Computed values

HISS gives O-vacancy defect near the interface of an amorphous HfO2 film on amorphous SiO2 (model #2) (1.2 Å into the amorphous SiO2 from interface 1, total charge 0, reaction: Si-Si + a free H atom → Si• + H-Si, or a bridge of H) (remark: one path at one site in one model; not checked against measurements) an energy of the initial state relative to the neutral site alone and a free H atom of 0.01 eV, an energy of the transition state relative to the neutral site alone and a free H atom of 0.12 eV and an energy of the final state relative to the neutral site alone and a free H atom of -0.55 eV. B3LYP-D4/C-PCM gives the aqueous cleavage of the Si-H bond of Si(SiH3)(CH3)(OH)-H (a cluster model of silicon with carbon) by HF2⁻ (3 further explicit waters, etchant at 1 mol/L, associative path) (remark: this method missed its lab check) a free energy rise between the two structures that determine the ωB97M-V barrier (25 °C) of 81.4 kJ mol⁻¹. scalar-relativistic PBE0 predicts that an isolated pair of neutral He and Mo atoms (lowest electronic state found, spin-unrestricted) (remark: unlike r2SCAN's) has a number of unpaired electrons (n_α − n_β) at r = 1.4 Å of 4. ωB97M-V//PBE0-D3(BJ) gives the gas-phase reaction Al(N(CH3)2)2Cl → AlH(N(CH3)2)Cl + CH3NCH2 (remark: this method missed its lab check on main-group barriers) a ΔH‡ at 298 K for one step of 176.0 kJ mol⁻¹.